Calculated properties

[Boltzmann equation in the hybrid HSE06] defect chalcopyrite ZnGa2Te4 (I-4), temperature: 300: average κL at room temperature (HSE06, BTE) = 5.26 W/m·K, HSE06-BTE phonon thermal conductivity at room temperature, minimised over all directions = 4.89 W/m·K, ratio of largest to smallest principal lattice thermal conductivity at room temperature from the phonon Boltzmann equation at the HSE06 level = 1.23, average fractional linewidth Γ/ω at room temperature from the HSE06 phonon BTE = 0.83 %
[r2SCAN] AlZr4Se8 (F-43m), (100) surface: E_vac − EF = 4.3 eV